{"formula": "InSc2Y3N6", "sg": "P3m1", "xc": "LDA (VWN)", "computed smallest direct gap [eV]": 0.958}
{"formula": "ZnSnS2", "sg": "R-3m", "case": "+3% uniaxial strain along [0001], other dimensions held", "xc": "DFT-LDA", "computed band gap [eV]": 0.90}